DFT results

Calculations on rhombohedral InAlO3 (indium aluminum oxide) (R3m) with MACE-MPA-0 (machine-learned potential) yield a volume of 11.2 Å³/atom.

With PET-OMat-S+D3(BJ) (machine-learned potential), we obtain for orthorhombic W3MoSe8 (tungsten molybdenum selenide) (Pmm2) (under uniaxial strain of +3% in the [010] direction) a volume of 20.5 Å³/atom.

Calculations on Ag2CoSnO4 (C2/m) (spins ferromagnetic) with DFT (PBE) yield a volume of 13.9 Å³/atom.

With DFT (PBEsol), we obtain for trigonal InAlSb2 (indium aluminum antimonide) (P3m1) a volume of 31.8 Å³/atom.